We ran r2SCAN+rVV10 on the reaction O-[C4H12NSi]* + Hf(NEtMe)4 → O-Hf(NEtMe)3* + [C4H12NSi]NEtMe (Hf(NEtMe)4 = tetrakis(ethylmethylamido)hafnium) at a full inhibitor layer of bis(dimethylamino)dimethylsilane (bound by SiMe2(NMe2)2 + H* → SiC4H12N* + C2H7N; 2.1 per nm²) on amorphous SiO2 with 4.1 OH per nm² (1.45 nm² cell) (remark: not checked against measurements; an unconfirmed saddle; one patch of a glass that a learned potential made; the slab has a lower form) and found that its TS energy relative to separated reactants is 1.51 eV and its ETS − EIS, with the adsorbed state as initial state (IS) is 2.30 eV.

When the reaction HfI4 → HfI3* + I* at a full inhibitor layer of (dimethylamino)trimethylsilane (bound by SiMe3(NMe2) → SiC5H14N* + ½ H2; 2.0 per nm²) on pristine W(110) (in-plane cell area 1.48 nm²) is calculated with optB88-vdW//r2SCAN+rVV10 (remark: not checked against measurements; the inhibitors move aside, over an unknown barrier; the top may be a constrained point on the way into the layer), the TS energy relative to separated reactants is -0.49 eV and the increase in TS energy caused by the inhibitor, relative to the uninhibited surface, each at its best site is 3.98 eV.

We ran r2SCAN+rVV10 on the reaction Ru(tmm)(CO)3 → Ru(tmm)(CO)2* + CO* (Ru(tmm)(CO)3 = tricarbonyl(trimethylenemethane)ruthenium) at a full inhibitor layer of trichloro(propyl)silane (bound by Si(nPr)Cl3 → SiC3H7Cl* + 2 Cl*; 1.3 per nm²), less one molecule per cell, on pristine Ru(0001) (in-plane cell area 1.57 nm²) (remark: not checked against measurements; the inhibitors move aside, over an unknown barrier) and found that its TS energy relative to separated reactants is -3.82 eV, its increase in TS energy caused by the inhibitor, relative to the uninhibited surface, each at its best site is 0.11 eV and its energy change of reaction from isolated reactants to adsorbed products is -3.94 eV.

When the reaction Mo(cht)(CO)3 → Mo(cht)(CO)2* + CO* (Mo(cht)(CO)3 = tricarbonyl(cycloheptatriene)molybdenum) at a full inhibitor layer of butylphosphonic acid (bound by BuPO3H2 → PC4H10O3* + ½ H2; 5.9 per nm²), less one molecule per cell, on pristine Mo(110) (in-plane cell area 1.54 nm²) is calculated with r2SCAN+rVV10 (remark: not checked against measurements; from a constrained structure, not a true saddle; the inhibitors move aside, over an unknown barrier; the reference layer relaxed to a lower form), the TS energy relative to separated reactants is 7.31 eV, the ETS − EIS, with the adsorbed state as initial state (IS) is 7.88 eV and the increase in TS energy caused by the inhibitor, relative to the uninhibited surface, each at its best site is 12.91 eV.

We ran HSE06-D3(BJ)//r2SCAN+rVV10 on the reaction O-H* + AlMe2(OiPr) → O-AlMe2* + iPrOH (AlMe2(OiPr) = isopropoxodimethylaluminium) at a full inhibitor layer of acetylacetone (enol) (bound by Hacac + OH* → C5H7O2* + H2O; 3.6 per nm²) on a-Al2O3 slab with 7.2 surface OH per nm² (in-plane cell area 1.11 nm²) (remark: not checked against measurements; one patch of a glass that a learned potential made; the slab has a lower form) and found that its TS energy relative to separated reactants is 0.75 eV, its ETS − EIS, with the adsorbed state as initial state (IS) is 2.32 eV, its increase in TS energy caused by the inhibitor, relative to the uninhibited surface, each at its best site is 3.16 eV, its energy change of reaction from isolated reactants to adsorbed products is -0.47 eV and its reaction energy including product desorption, relative to the separated reactants is -0.92 eV.

We ran rev-vdW-DF2//r2SCAN+rVV10 on the reaction Ru(PhEt)(Et-chd) → Ru(PhEt)* + Et-chd* (Ru(PhEt)(Et-chd) = (1-ethyl-1,4-cyclohexadiene)(ethylbenzene)ruthenium) at a full inhibitor layer of acetic acid (bound by AcOH → C2H3O2* + ½ H2; 5.6 per nm²), less one molecule per cell, on clean TiN(100) surface (in-plane cell area 1.78 nm²) (remark: not checked against measurements; a spectator ligand has slipped on or left its metal; from a constrained structure, not a true saddle) and found that its TS energy relative to separated reactants is 2.58 eV, its ETS − EIS, with the adsorbed state as initial state (IS) is 3.47 eV and its increase in TS energy caused by the inhibitor, relative to the uninhibited surface, each at its best site is 2.19 eV.

When the reaction O-[C4H12NSi]* + HfCpCl3 → O-Hf(C5H5)Cl2* + [C4H12NSi]Cl (HfCpCl3 = trichloro(cyclopentadienyl)hafnium) at a full inhibitor layer of bis(dimethylamino)dimethylsilane (bound by SiMe2(NMe2)2 + H* → SiC4H12N* + C2H7N; 1.7 per nm²), less one molecule per cell, on amorphous HfO2 with 6.7 OH per nm² (1.19 nm² cell) is calculated with rev-vdW-DF2//r2SCAN+rVV10 (remark: not checked against measurements; one patch of a glass that a learned potential made), the TS energy relative to separated reactants is 1.15 eV, the ETS − EIS, with the adsorbed state as initial state (IS) is 2.13 eV, the energy change of reaction from isolated reactants to adsorbed products is -0.37 eV and the reaction energy including product desorption, relative to the separated reactants is 0.29 eV.

We ran rev-vdW-DF2//r2SCAN+rVV10 on the reaction [C11H19O2]* + Ru(tmm)(CO)3 → [C11H19O2]Ru(tmm)(CO)2* + CO (Ru(tmm)(CO)3 = tricarbonyl(trimethylenemethane)ruthenium) at a full inhibitor layer of 2,2,6,6-tetramethyl-3,5-heptanedione (enol) (bound by Hthd → C11H19O2* + ½ H2; 1.3 per nm²) on pristine Cu(111) (in-plane cell area 1.48 nm²) (remark: not checked against measurements; from a constrained structure, not a true saddle) and found that its TS energy relative to separated reactants is 1.68 eV and its ETS − EIS, with the adsorbed state as initial state (IS) is 1.78 eV.